amorphous In-Ga-Zn-O (In:Ga:Zn = 2:1:1), O atom (bonded to 3 In and 1 Zn; 4.00 Å from the defect) at interstitial H (charge +1; as a hydroxyl; nearest metals In at 2.6 Å, In at 2.7 Å, In at 2.7 Å, Zn at 2.8 Å and Ga at 3.2 Å) by HSE06 on r2SCAN geometries (remark: such values missed their lab check; a learned potential made the glass) -> ¹⁷O quadrupole coupling C_Q (eQV_zz/h) -3.66 MHz
amorphous InGaZnO4 of low density (4.75 g/cm³), O atom (bonded to 2 In and 1 Ga; 3.75 Å from the defect) at interstitial H (charge +1; as a hydroxyl; nearest metals In at 2.5 Å, In at 2.5 Å, Zn at 2.6 Å, In at 2.7 Å and In at 2.7 Å) by r2SCAN (remark: such values missed their lab check; a learned potential made the glass) -> ¹⁷O quadrupole coupling C_Q (eQV_zz/h) 4.85 MHz, η (EFG) 0.34
amorphous In-Ga-Zn-O (In:Ga:Zn = 2:1:2), O atom (bonded to 2 In and 2 Zn; 3.51 Å from the defect) at an O vacancy holding one H (charge +1; as H on metal; the missing O was bonded to 2 In and 2 Zn; nearest metals Zn at 1.8 Å, Zn at 1.9 Å, In at 2.2 Å, In at 2.6 Å and Ga at 3.4 Å) by r2SCAN (remark: such values missed their lab check; a learned potential made the glass) -> ¹⁷O quadrupole coupling C_Q (eQV_zz/h) -1.07 MHz, η (EFG) 0.88
amorphous In-Ga mixed oxide with a molar In-to-Ga ratio of 1:5, O atom (bonded to 2 In and 1 Ga at 1.80 to 2.13 Å), pristine, quenched model 2 by LAK on r2SCAN geometries (remark: such values missed their lab check; a learned potential made the glass) -> ¹⁷O quadrupole coupling C_Q (eQV_zz/h) 5.47 MHz
amorphous In-Ga mixed oxide with a molar In-to-Ga ratio of 3:1, O atom (bonded to 1 In and 2 Ga; to 2 In and 2 Ga without the defect; 2.94 Å from the defect) at an O vacancy (charge +2; the missing O was bonded to 2 In and 1 Ga; nearest metals In at 2.5 Å, In at 2.6 Å, Ga at 2.9 Å, Ga at 3.1 Å and In at 3.5 Å) by LAK on r2SCAN geometries (remark: such values missed their lab check; a learned potential made the glass) -> ¹⁷O quadrupole coupling C_Q (eQV_zz/h) 5.14 MHz
Ga$_2$O$_3$ in the amorphous state, O atom (bonded to 3 Ga at 1.82 to 1.95 Å) (the lower in coupling of 2 such), pristine, quenched model 2 by HSE06 on r2SCAN geometries (remark: such values missed their lab check; a learned potential made the glass) -> ¹⁷O quadrupole coupling C_Q (eQV_zz/h) 4.54 MHz
amorphous In-Ga-Zn-O (In:Ga:Zn = 1:1:2), O atom (bonded to 2 In and 2 Zn at 1.91 to 2.30 Å), pristine, quenched model 6 by r2SCAN (remark: such values missed their lab check; a learned potential made the glass) -> ¹⁷O quadrupole coupling C_Q (eQV_zz/h) -1.97 MHz, η (EFG) 0.69
amorphous In-Ga-Zn-O (In:Ga:Zn = 10:1:1), O atom (bonded to 2 In, 1 Ga and 1 Zn at 1.86 to 2.57 Å), pristine, quenched model 1 by LAK on r2SCAN geometries (remark: such values missed their lab check; a learned potential made the glass) -> ¹⁷O quadrupole coupling C_Q (eQV_zz/h) 2.31 MHz
amorphous In-Ga-Zn-O (In:Ga:Zn = 2:2:1), O atom (bonded to 3 In; 2.54 Å from the defect) at interstitial H (charge -1; as H on metal; nearest metals Ga at 1.8 Å, In at 2.0 Å, In at 2.7 Å, In at 3.0 Å and Ga at 3.0 Å) by LAK on r2SCAN geometries (remark: such values missed their lab check; a learned potential made the glass; usually not the lowest form at this charge; the sign means little, as η is near 1) -> ¹⁷O quadrupole coupling C_Q (eQV_zz/h) -3.88 MHz
amorphous In-Ga-Zn-O (In:Ga:Zn = 1:3:6), O atom (bonded to 1 Ga and 2 Zn; to 1 Ga and 3 Zn without the defect; 3.91 Å from the defect) at interstitial H (charge +1; as a hydroxyl; nearest metals Ga at 2.4 Å, In at 2.6 Å, In at 2.6 Å, Zn at 2.7 Å and Zn at 2.9 Å) by r2SCAN (remark: such values missed their lab check; a learned potential made the glass) -> ¹⁷O quadrupole coupling C_Q (eQV_zz/h) 4.97 MHz, η (EFG) 0.41
amorphous In-Ga-Zn-O (In:Ga:Zn = 2:1:3), O atom (bonded to 1 In, 1 Ga and 2 Zn; 2.99 Å from the defect) at interstitial H (charge -1; as H on metal; nearest metals Zn at 1.6 Å, Zn at 1.9 Å, Zn at 2.8 Å, Zn at 3.0 Å and In at 3.1 Å) by HSE06 on r2SCAN geometries (remark: such values missed their lab check; a learned potential made the glass; the structure isn't a minimum in HSE06; usually not the lowest form at this charge) -> ¹⁷O quadrupole coupling C_Q (eQV_zz/h) -3.93 MHz
amorphous In-Ga mixed oxide with a molar In-to-Ga ratio of 2:1, O atom (bonded to 1 In and 2 Ga; 2.83 Å from the defect) at an O vacancy holding one H (charge +1; as H on metal; the missing O was bonded to 3 In and 1 Ga; nearest metals In at 2.1 Å, Ga at 2.1 Å, In at 2.4 Å, In at 2.6 Å and In at 3.3 Å) by LAK on r2SCAN geometries (remark: such values missed their lab check; a learned potential made the glass) -> ¹⁷O quadrupole coupling C_Q (eQV_zz/h) 5.64 MHz
amorphous In-Zn mixed oxide with a molar In-to-Zn ratio of 2:1, O atom (bonded to 2 In and 2 Zn; to 3 In and 2 Zn without the defect; 3.36 Å from the defect) at an O vacancy (charge +2; the missing O was bonded to 3 In; nearest metals In at 2.1 Å, In at 2.6 Å, In at 3.4 Å, In at 3.5 Å and In at 3.5 Å) by LAK on r2SCAN geometries (remark: such values missed their lab check; a learned potential made the glass) -> ¹⁷O quadrupole coupling C_Q (eQV_zz/h) -2.39 MHz
amorphous In-Zn mixed oxide with a molar In-to-Zn ratio of 1:3, O atom (bonded to 2 In and 2 Zn; 2.92 Å from the defect) at an O vacancy holding two H (charge +2; as one H on metal and a hydroxyl; the missing O was bonded to 3 In and 1 Zn; nearest metals Zn at 2.1 Å, In at 2.1 Å, In at 2.2 Å, In at 2.7 Å and Zn at 2.8 Å) by LAK on r2SCAN geometries (remark: such values missed their lab check; a learned potential made the glass) -> ¹⁷O quadrupole coupling C_Q (eQV_zz/h) 2.86 MHz
amorphous In-Ga-Zn-O (In:Ga:Zn = 1:2:1), O atom (bonded to 1 In, 1 Ga and 1 Zn; 2.95 Å from the defect) at an O vacancy holding one H (charge +1; as H on metal; the missing O was bonded to 1 In, 2 Ga and 1 Zn; nearest metals Ga at 1.8 Å, Ga at 2.1 Å, In at 2.2 Å, Zn at 2.4 Å and Zn at 3.6 Å) by r2SCAN (remark: such values missed their lab check; a learned potential made the glass) -> ¹⁷O quadrupole coupling C_Q (eQV_zz/h) 4.40 MHz, η (EFG) 0.46
amorphous Ga-Zn oxide (Ga:Zn = 1:1), O atom (bonded to 2 Ga and 1 Zn; 3.73 Å from the defect) at an O vacancy holding one H (charge -1; as H on metal; the missing O was bonded to 2 Ga and 1 Zn; nearest metals Ga at 1.9 Å, Zn at 1.9 Å, Ga at 2.4 Å, Zn at 3.2 Å and Ga at 3.3 Å) by HSE06 on r2SCAN geometries (remark: such values missed their lab check; a learned potential made the glass; metals trap two of the electrons, and in HSE06 such forms are almost never as stable as charge +1) -> ¹⁷O quadrupole coupling C_Q (eQV_zz/h) 5.93 MHz
amorphous In-Ga-Zn oxide (In:Ga:Zn = 1:4:1), O atom (bonded to 1 In and 2 Ga; 3.91 Å from the defect) at interstitial H (charge -1; as a hydroxyl; nearest metals Ga at 2.4 Å, Zn at 2.6 Å, In at 2.8 Å, In at 2.9 Å and Ga at 3.2 Å) by HSE06 on r2SCAN geometries (remark: such values missed their lab check; a learned potential made the glass; metals trap two of the electrons, and in HSE06 such forms are almost never as stable as charge +1; the sign means little, as η is near 1) -> ¹⁷O quadrupole coupling C_Q (eQV_zz/h) 3.87 MHz
amorphous In-Zn mixed oxide with a molar In-to-Zn ratio of 1:1, O atom (bonded to 2 In and 2 Zn at 2.07 to 2.18 Å), pristine, quenched model 4 by LAK on r2SCAN geometries (remark: such values missed their lab check; a learned potential made the glass) -> ¹⁷O quadrupole coupling C_Q (eQV_zz/h) -3.26 MHz
amorphous In-Ga-Zn-O (In:Ga:Zn = 3:1:2), O atom (bonded to 2 In and 1 Ga at 1.91 to 2.10 Å), pristine, quenched model 4 by r2SCAN (remark: such values missed their lab check; a learned potential made the glass) -> ¹⁷O quadrupole coupling C_Q (eQV_zz/h) 5.08 MHz, η (EFG) 0.10
amorphous In-Ga-Zn-O (In:Ga:Zn = 1:3:2), O atom (bonded to 3 Ga and 1 Zn at 1.90 to 2.04 Å), pristine, quenched model 1 by HSE06 on r2SCAN geometries (remark: such values missed their lab check; a learned potential made the glass) -> ¹⁷O quadrupole coupling C_Q (eQV_zz/h) -1.08 MHz
amorphous In-Ga-Zn-O (In:Ga:Zn = 4:2:3), O atom (bonded to 3 In and 1 Zn; 2.89 Å from the defect) at an O vacancy holding one H (charge +1; as H on metal; the missing O was bonded to 1 In, 1 Ga and 1 Zn; nearest metals Ga at 1.8 Å, In at 2.1 Å, Zn at 2.4 Å, In at 3.2 Å and Zn at 3.3 Å) by LAK on r2SCAN geometries (remark: such values missed their lab check; a learned potential made the glass) -> ¹⁷O quadrupole coupling C_Q (eQV_zz/h) -1.18 MHz